DFT results

ωB97M-V with measured sublimation enthalpies and rev-vdW-DF2's formation energy of the solid gives the reaction Ni(EtCp)2(g) + 3/2 AlI3(g) → NiAl(s) + 1/2 AlI(g) + 7 C2H2(g) + 4 HI(g) (remark: this method missed its lab check) a reaction enthalpy at 298 K of 18.01 eV. ωB97M(2) with measured sublimation enthalpies gives the reaction CoCp(CO)2(g) + 6 O2(g) → Co(s) + 7 CO2(g) + 5/2 H2(g) (remark: the same calculation in ωB97M-V missed its lab check) a reaction enthalpy at 298 K of -24.29 eV. ωB97M(2) with measured sublimation enthalpies and rev-vdW-DF2's formation energy of the solid gives the reaction Co(acac)3(g) + Si2H6(g) → CoSi2(s) + 3 CH3CCH(g) + 6 CO(g) + 15/2 H2(g) (acac: acetylacetonate) (remark: the same calculation in ωB97M-V missed its lab check) a reaction enthalpy at 298 K of 9.79 eV. ωB97M(2) with measured sublimation enthalpies predicts that the reaction Cu(P(CH3)3)Cp(g) + 5/18 Al(C2H5)3(g) → Cu(s) + 5/18 Al(C2H5)2Cp(g) + 5/6 CpH(g) + P(CH3)3(g) (remark: the same calculation in ωB97M-V missed its lab check) has a reaction enthalpy at 298 K of 0.41 eV.